Simulation summary

Calculations on the etch step (*Ge)3GeBr + H2O(g) → (*Ge)2GeBr(OH) + *GeH (H2O breaking the Ge-Ge back bond) on Ge(111) with a full layer of Br, one on each top Ge atom (simulation cell with a 1.25 nm² cross-section parallel to the surface) with RPBE//r2SCAN+rVV10 (remark: r2SCAN+rVV10 missed its lab check on barriers) yield an energy barrier from the adsorbed state of 3.09 eV, a TS energy relative to separated reactants of 3.12 eV, a reverse barrier of 1.13 eV and a largest cumulative energy rise between any state and a later one on the reaction pathway of 3.12 eV.
With r2SCAN+rVV10, we obtain for the etch step (*N)2Si(OH)2 + H2O(g) + H2O(g) → (*N)Si(OH)3 + *NH + H2O(g) (H2O breaking the Si-N back bond, with a second H2O as the proton's relay; once the site has reacted with 1 H2O) on amorphous Si3N4 surface terminated with 4.3 NH2 and 4.3 NH per nm² (Si site with initial bond lengths Si-O 1.65, 1.66 Å and Si-N 1.74, 1.74 Å, breaking the 1.74 Å bond, 1.16 nm² cell) (remark: this method missed its lab check on barriers; its edge-sharing tetrahedra may be unusually reactive; one patch of a glass that a learned potential made; one site of one small amorphous model; the surface is metastable, as it has a lower form) an activation energy E_a with respect to the adsorbed reactant state of 1.38 eV, a barrier height relative to the separated reactants of 0.17 eV and an E(TS) − E(adsorbed products) of 0.93 eV.